α-cristobalite SiO2(101) with 4.9 single silanols per nm², band of the symmetric C-H stretch of CH3 bonded to In (2 modes per cell) at the reacting site after the step O-SiMe3* + InMe3 → O-InMe2* + SiMe4 (earlier: SiMe3(NMe2) binds at O-H and loses NMe2 as HNMe2), 1.6 nm² cell by PBEsol (remark: another conformer than in r2SCAN+rVV10; the product may have lower forms) → mean length of the bonds involved in the stretch 1.101 Å
the reaction Ir(EtCp)(chd)* → Ir(chd)* + (EtCp)* on Ir(111) precovered with 5.6 CO per nm², 1.61 nm² cell, chd: 1,3-cyclohexadiene by harmonic transition-state theory on r²SCAN+rVV10//rev-vdW-DF2 (remark: the same calculation in rev-vdW-DF2 missed its lab check on clean surfaces' barriers; any barrier to entering the layer is left out; DFT didn't follow the whole path; the saddle is mainly another motion than the bond's breaking; may be too fast, as any rise to the separated fragments isn't counted) → log₁₀ of the reaction probability per gas-surface collision at 300 °C, without blocking by the layer 0.0